First-principles data

## a Si dangling bond (backed by two Si and one Ge) near the interface of SiO2 on Si0.5Ge0.5(001) strained to Si, 0.8 Å into the Si0.5Ge0.5 from interface 2, total charge 0, reaction: Si-H + HF → Si-F + H2
HSE06 results
remark: one path at one site in one model; not checked against measurements
transition-state energy ETS referenced to the isolated neutral passivated dangling bond and HF(g): 1.65 eV
E_final − [E(isolated neutral passivated site) + E(HF, gas)]: -0.09 eV
reaction energy ΔEr with non-interacting reactants and non-interacting products: -0.72 eV